Simulation summary

With PBEsol, we obtain for a (10-11)-cut slab of Fe3Ga2 (thickness ≈ 8 Å, Mo substituted for the outermost Fe) a net moment of 0.54 μB per atom.

Calculations on the trigonal RbLiRhF6 (11-20) surface in P312 (d_slab = 5.3 Å) with r2SCAN yield a net moment of 0.11 μB per atom.